Simulation summary

hybrid DFT (HSE06) gives a Ta-on-Hf substitution in polar orthorhombic HfO2 (Pca2_1) (charge -1, spin 1, about C1 symmetry, nucleus: O with 2 Hf at 2.08 Å and 1 Ta at 2.12 Å, 2.12 Å from the atom with the most spin) (remark: the electron may be partly the host's own) an isotropic ¹⁷O hyperfine coupling a of 3.96 MHz, an axial ¹⁷O hyperfine coupling b (A∥ = a + 2b) of 1.21 MHz, a quadrupole coupling eQVzz/h of ¹⁷O of 2.05 MHz, a field-gradient asymmetry η of 0.44, a net spin on the atom (in its Voronoi cell) of 0.068 electrons and a net s spin on the atom (in its PAW sphere) of -0.001 electrons.
hybrid DFT (HSE06) gives C on Al's site next to Ga on Al's site in α-Al2O3 (R-3c) (charge 0, spin 1/2, about C1 symmetry, nucleus: O with 1 C at 1.38 Å, 2 Al at 1.95 to 2.15 Å and 1 Ga at 2.23 Å, 1.38 Å from the atom with the most spin) (remark: this charge is never the stable one) an isotropic ¹⁷O hyperfine coupling a of -14.6 MHz, an axial ¹⁷O hyperfine coupling b (A∥ = a + 2b) of -13.7 MHz, a quadrupole coupling eQVzz/h of ¹⁷O of -9.05 MHz, a field-gradient asymmetry η of 0.22, a net spin on the atom (in its Voronoi cell) of 0.068 electrons and a net s spin on the atom (in its PAW sphere) of 0.002 electrons.
r2SCAN on HSE06 geometries gives the complex formed by a Fe-on-Ga substitution and a Ca-on-Ga substitution in beta-Ga2O3 (charge -1, spin 5/2, on the Ga site with 6 O at a mean 2.00 Å and the Ga site with 6 O at a mean 2.00 Å, about C1 symmetry, nucleus: O with 1 Ga at 1.80 Å, 1 Fe at 1.88 Å and 1 Ca at 2.21 Å, 1.88 Å from the atom with the most spin) (remark: in a test radical the isotropic part was over 25% off the all-electron value) an isotropic ¹⁷O hyperfine coupling a of -18.2 MHz and an axial ¹⁷O hyperfine coupling b (A∥ = a + 2b) of -1.82 MHz.
PBEsol on HSE06 geometries gives the complex formed by a Si-on-Zr substitution and a F-on-O substitution in monoclinic ZrO2 (P2_1/c) (charge 0, spin 1/2, on the O site with 4 Zr at a mean 2.21 Å, about C1 symmetry, nucleus: O with 1 Si at 1.66 Å and 2 Zr at 2.13 to 2.22 Å, 1.66 Å from the atom with the most spin) (remark: this charge is never the stable one) an isotropic ¹⁷O hyperfine coupling a of -59.4 MHz, an axial ¹⁷O hyperfine coupling b (A∥ = a + 2b) of -8.02 MHz, a quadrupole coupling eQVzz/h of ¹⁷O of -3.03 MHz and a net spin on the atom (in its Voronoi cell) of 0.052 electrons.
PBEsol on HSE06 geometries gives the complex formed by a Na-on-Mg substitution and a N-on-O substitution in periclase (MgO) (charge 0, spin 1, about C2v symmetry, nucleus: O with 5 Mg at 2.02 to 2.12 Å and 1 Na at 2.22 Å, 3.08 Å from the atom with the most spin, mean of 4 alike) an isotropic ¹⁷O hyperfine coupling a of -0.96 MHz, an axial ¹⁷O hyperfine coupling b (A∥ = a + 2b) of -3.22 MHz, a quadrupole coupling eQVzz/h of ¹⁷O of 1.00 MHz and a net spin on the atom (in its Voronoi cell) of 0.038 electrons.
DD-PBE0 on HSE06 geometries predicts that Ta on Hf's site next to interstitial O in HfZrO4 (Pc) (polar orthorhombic phase, Hf and Zr in alternate (001) planes, charge -2, spin 1/2, about C1 symmetry, nucleus: O with 1 Ta at 2.00 Å, 1 Zr at 2.10 Å, 2 Hf at 2.13 to 2.76 Å and 1 O at 2.27 Å, part of the defect, 2.0 Å from the atom with the most spin) has an isotropic ¹⁷O hyperfine coupling a of 1.02 MHz, an axial ¹⁷O hyperfine coupling b (A∥ = a + 2b) of -3.68 MHz, a quadrupole coupling eQVzz/h of ¹⁷O of -1.94 MHz and a net spin on the atom (in its Voronoi cell) of 0.029 electrons.
PBEsol on HSE06 geometries gives the complex formed by a Ge vacancy and an As-on-Ge substitution in rutile GeO2 (P4_2/mnm) (charge -2, spin 1/2, about C1 symmetry, nucleus: O with 3 Ge at 1.87 to 1.92 Å, 2.65 Å from the atom with the most spin) an isotropic ¹⁷O hyperfine coupling a of -0.15 MHz, an axial ¹⁷O hyperfine coupling b (A∥ = a + 2b) of -5.42 MHz, a quadrupole coupling eQVzz/h of ¹⁷O of 7.00 MHz and a net spin on the atom (in its Voronoi cell) of 0.030 electrons.